With HSE06, we obtain for V<sub>Sb</sub><sup>×</sup> (next to 2 Al and 2 Ga) in tetragonal GaAlSb<sub>2</sub> (P-4m2, no. 115) (48 atoms/cell) a calculated gap between filled and empty levels of 0.000 eV.